Calculated properties

| formula | space group | system | method | remark | result |
|---|---|---|---|---|---|
| O vacancy with added H and F near the interface of Al2O3 on GaN(0001) | - | interface 1, GaN (0001) (Ga face)/amorphous Al2O3, d = 0.8 Å into the Al2O3 | HSE06 hybrid DFT | one site in one model; one charge is only metastable; this method missed its lab check | thermodynamic charge transition level ε(+2/+1) referenced to the GaN valence band maximum 3.31 eV |
| GaN | - | (Mg_Ga + In_Ga) complex, charge 0, spin 1/2, about C1 symmetry, nucleus: Ga with 4 N at 1.91 to 1.96 Å, 1.91 Å from the atom with the most spin, the 2nd highest in isotropic coupling's size of 3 such | PBEsol on HSE06 geometries | may not be the lowest state of this charge; the cell is far too small for this state; not a gapped ground state in this method; sensitive to the k-mesh; the isotropic part lacks core polarization | ⁶⁹Ga isotropic hyperfine coupling -18.5 MHz; ⁶⁹Ga anisotropic hyperfine parameter b (A∥ = a + 2b) 0.89 MHz |
| amorphous In-Zn oxide (In:Zn = 2:1) | - | In atom (bonded to 6 O; 4.00 Å from the defect) at an O vacancy (charge +2; the missing O was bonded to 3 In; nearest metals In at 2.0 Å, In at 2.5 Å, In at 3.4 Å, In at 3.5 Å and In at 3.7 Å) | r2SCAN meta-GGA | not checked against measurements; a learned potential made the glass; without the cell's charged background, about 0.2 eV higher per unit of positive charge; with the core hole its sign may differ | In 1s XPS binding energy shift (initial-state approximation) referenced to the mean of all In sites in the defect-free film -0.19 eV; initial-state contribution to the In 1s binding energy shift, referenced to the same atom with no defect present -0.03 eV |
| amorphous Ga-Zn oxide (Ga:Zn = 5:1) | - | O atom (bonded to 3 Ga and 1 Zn; to 2 Ga and 1 Zn without the defect; 2.42 Å from the defect) at an O vacancy holding one H (charge -1; as H on metal; the missing O was bonded to 2 Ga and 1 Zn; nearest metals Ga at 1.6 Å, Ga at 1.6 Å, Zn at 2.3 Å, Ga at 2.9 Å and Ga at 3.1 Å) | LAK on r2SCAN geometries | such values missed their lab check; a learned potential made the glass; metals trap two of the electrons | C_Q(¹⁷O) 3.62 MHz |
| reaction Si3H8* → SiH3SiH2* + SiH3* on Si-terminated CoSi2(111) precovered with 2.7 Me-amd per nm² | - | 1.49 nm² cell, Me-amd: N,N'-dimethylacetamidinate | harmonic transition-state theory on RPBE//rev-vdW-DF2 | the layer has a lower arrangement that the search missed; the barrier may be too high, as the path starts above the reactants' lowest state; the layer rearranges into a higher form than its reference, and a lower one may exist; the reactant is unbound in this method, so this means little | log10(kf/s⁻¹) at 200 °C -9.2; log10(kf/s⁻¹) at 300 °C -5.5; log10(kf/s⁻¹) at 400 °C -3.0 |
| loss of one H atom from adsorbed CH3N(C)CH2CNC to the Co(0001) surface, leaving CH3N(C)CHCNC* and H* | - | - | RPBE//rev-vdW-DF2 | not checked against measurements | energy change of the surface reaction, each species adsorbed on its own -0.20 eV |
| 4H-SiC | - | Cu_Si defect, 4H phase, defect on the Si h site, charge state -2, 1 unpaired spin, without free-carrier scattering, orientationally averaged | PBEsol (partly with r2SCAN force constants) + T-matrix and Boltzmann transport | the same calculation in r2SCAN missed its lab check on dopants that give free carriers; the defect's scattering is probably a little low; leaves out scattering by the defect's spin or reorientation; rough, as its electronic state depends on the k-points; sensitive to a small gap between the defect's levels | number density of defects degrading the 300 K lattice thermal conductivity by 10% 1.2e+18 cm^-3; number density of defects degrading the 300 K lattice thermal conductivity by 50% 3.1e+19 cm^-3 |
| cubic Sc2O3 | Ia-3, cubic | Pt_i defect, in the lowest-lying minimum on its diffusion path | r2SCAN meta-GGA | a rival form or path lies close; not checked against measurements | V_rel (q = +2, EF = VBM) 14.7 Å^3; relaxation volume ΔV_rel of the +2 charge state, Fermi energy at the conduction band edge 17.3 Å^3 |
| amorphous InGaZnO4 of low density (4.75 g/cm³) | - | O atom (neighbours Zn at 1.90 Å (which has 2 O), Zn at 1.99 Å (4 O), In at 2.21 Å (6 O); 2.29 Å from the defect) at an O vacancy holding one H (charge 0; as H on metal; the missing O was bonded to 1 In and 3 Zn; nearest metals Zn at 1.8 Å, Zn at 1.9 Å, In at 2.1 Å, Zn at 2.3 Å and Zn at 3.4 Å) | HSE06 on r2SCAN geometries | not checked against measurements; a learned potential made the glass; this form is never the stable one in HSE06 | isotropic component of the ¹⁷O hyperfine tensor -50.8 MHz; principal ¹⁷O HFCC (smallest in magnitude) -37.6 MHz; ¹⁷O HFC tensor principal value of intermediate magnitude -38.4 MHz; ¹⁷O hyperfine tensor eigenvalue of greatest magnitude -76.4 MHz |
| H transfer from adsorbed NH3 to the surface, leaving adsorbed NH2, on Rh(211) already bearing 1.7 MeCp ligands per square nanometer | - | in-plane cell area 1.78 nm² | harmonic transition-state theory on optB88-vdW//rev-vdW-DF2 | the same calculation in rev-vdW-DF2 missed its lab check on clean surfaces' barriers; the layer has a lower arrangement that the search missed | log10(kf/s⁻¹) at 200 °C 3.0; log10(kf/s⁻¹) at 300 °C 4.5; log10(kf/s⁻¹) at 400 °C 5.6; log10(k_rev/s⁻¹) at 300 °C, per site at unit coverages -0.2 |
| HfO2 | Pca21 | Sc on Hf's site next to Si on Hf's site, charge -2, spin 1/2, about C1 symmetry, nucleus: Sc with 7 O at 2.13 to 2.35 Å, part of the defect, 3.25 Å from the atom with the most spin | r2SCAN on HSE06 geometries | transition-metal guests' couplings missed their lab check; the electron may be partly the host's own | Fermi contact hyperfine coupling of ⁴⁵Sc 6.93 MHz; axial anisotropic part b of the scandium-45 hyperfine tensor (A∥ = a + 2b) 1.30 MHz |
| elementary step SiH4* → SiH3* + H* on the Ru(0001) surface precovered by 3.1 Me-amd nm⁻² | - | 1.59 nm² cell, Me-amd: N,N'-dimethylacetamidinate | harmonic transition-state theory on optB88-vdW//rev-vdW-DF2 | the same calculation in rev-vdW-DF2 missed its lab check on clean surfaces' barriers | log10(k_rev/s⁻¹) at 300 °C, per site at unit coverages 6.3 |
| TaSi2 | P6222 | Cl trapped at a vacancy of Ta, Cl next to 5 Si and 1 Ta | r2SCAN meta-GGA | - | Cl vibrational energy ħω (lowest of three modes, frozen host lattice) 28 meV; Cl vibrational energy ħω (middle of three modes, frozen host lattice) 31 meV; highest Cl vibrational frequency ħω in the rigid-lattice approximation 37 meV |
| the reaction Al(CH3)3F* → Al(CH3)2F* + CH3* on Pt(111) | - | - | rev-vdW-DF2 | this method missed its lab check; a bond is so stretched that an adsorbate may be little more than its pieces | reaction barrier measured from the adsorbed reactant 0.15 eV |
| non-crystalline In–Ga–Zn oxide with [In]:[Ga]:[Zn] = 5:1:6 | - | O atom (bonded to 1 Ga and 2 Zn; 3.01 Å from the defect) at interstitial H (charge -1; as a hydroxyl; nearest metals Zn at 2.6 Å, In at 2.7 Å, Ga at 2.8 Å, In at 2.9 Å and In at 2.9 Å) | HSE06 on r2SCAN geometries | such values missed their lab check; a learned potential made the glass; it may ionize in a larger cell; metals trap two of the electrons, and in HSE06 such forms are almost never as stable as charge +1 | C_Q(¹⁷O) 3.22 MHz |
| amorphous Ga-Zn-O with Ga:Zn = 1:2 | - | Zn atom (bonded to 4 O; 3.40 Å from the defect) at interstitial H (charge -1; as H on metal; nearest metals Zn at 1.7 Å, Ga at 1.7 Å, Ga at 2.7 Å, Zn at 2.8 Å and Zn at 3.1 Å) | HSE06 on r2SCAN geometries | such values missed their lab check; a learned potential made the glass; usually not the lowest form at this charge | electric quadrupole interaction constant C_Q(⁶⁷Zn) 22.2 MHz |